DFT results

Formula  Space group  Method  DOS at EF [per eV per atom]
Zr2NiPdCu2Al2  P-4m2  r2SCAN meta-GGA  0.37